Computed values

Compound & System & Theory & Mo-C distance [Å] & Mo-P distance [Å] & C-Mo-P angle [degrees] \\
\hline
gaseous Mo(CO)(PH3)⁺ & sextet, cation of: carbonyl(phosphine)molybdenum & ωB97X-D3(BJ) & 2.232 & 2.586 & 180 \\